DFT results

Q: What does r2SCAN give for the $\mathrm{V_{Hf}}^{×}$ defect in a sheet of HfSe$_{2}$ (36-site supercell, μ_Hf at the Hf-rich limit) (remark: doubtful: it includes the strain energy of another functional's geometry)?
A: The defect formation enthalpy ΔH$_{f}$ is 7.97 eV.

Q: What does PBE give for Pd substituting for Cu (site 1 of 3) in Ag3Cu3AlSn (Pm) (1 in 12)?
A: The D(E) averaged from about 0.4 eV below to about 0.4 eV above E$_{F}$ is 0.295 states/eV per atom.